First-principles data

Task: estimate the PBEsol result for the Zn–vacancy pair moving on the Ta sublattice in body-centered cubic Ta (path: the lowest for long-range travel) (remark: a rival form or path lies close; this method missed its lab check).
Answer: ΔP_min, lowest principal value of the transition-state elastic dipole tensor less the orientational average of the ground-state one (P > 0 for expansion) -3.3 eV, ΔP2 (ΔP1 ≤ ΔP2 ≤ ΔP3), principal values of the saddle-point elastic dipole minus the orientation-averaged ground-state dipole, positive = expansive 2.3 eV and maximum eigenvalue of the elastic dipole difference P_saddle − ⟨Pgs⟩, with ⟨ ⟩ the average over orientations (positive = expansive) 2.6 eV

Task: estimate the HSE06 result for Mg diffusing interstitially in CaF₂ (Fm-3m, No. 225) (path: the lowest for long-range travel, charge +2) (remark: a rival form or path lies close; not checked against measurements).
Answer: ΔP_min, lowest principal value of the transition-state elastic dipole tensor less the orientational average of the ground-state one (P > 0 for expansion) 1.1 eV, ΔP2 (ΔP1 ≤ ΔP2 ≤ ΔP3), principal values of the saddle-point elastic dipole minus the orientation-averaged ground-state dipole, positive = expansive 8.7 eV and maximum eigenvalue of the elastic dipole difference P_saddle − ⟨Pgs⟩, with ⟨ ⟩ the average over orientations (positive = expansive) 9.5 eV

Q: What does PBEsol give for He migration by the interstitial mechanism in MgO (Fm-3m) (path: the lowest for long-range travel, charge 0) (remark: not checked against measurements)?
A: The ΔP_min, lowest principal value of the transition-state elastic dipole tensor less the orientational average of the ground-state one (P > 0 for expansion) is -5.6 eV, the ΔP2 (ΔP1 ≤ ΔP2 ≤ ΔP3), principal values of the saddle-point elastic dipole minus the orientation-averaged ground-state dipole, positive = expansive is 4.2 eV and the maximum eigenvalue of the elastic dipole difference P_saddle − ⟨Pgs⟩, with ⟨ ⟩ the average over orientations (positive = expansive) is 11.2 eV.

Task: estimate the r²SCAN result for Pd diffusing interstitially in anatase O₂Ti (path: the lowest for long-range travel, charge +2) (remark: not checked against measurements).
Answer: ΔP_min, lowest principal value of the transition-state elastic dipole tensor less the orientational average of the ground-state one (P > 0 for expansion) -3.5 eV, ΔP2 (ΔP1 ≤ ΔP2 ≤ ΔP3), principal values of the saddle-point elastic dipole minus the orientation-averaged ground-state dipole, positive = expansive 4.6 eV and maximum eigenvalue of the elastic dipole difference P_saddle − ⟨Pgs⟩, with ⟨ ⟩ the average over orientations (positive = expansive) 10.0 eV